[HSE06] Ba4Zr3TiO12 (P4/mmm): computed band-gap energy = 3.3 eV
[HSE06] Cs24Cr7O28S (P1, No. 1): E_form = -1.7 eV/atom
[r2SCAN] V15TaZn24O64 (Cm, No. 8): E_form = -2.2 eV/atom
[r2SCAN] Ga3PdMg4 (101) (Pmm2, No. 25): surface formation energy = 0.8 J m-2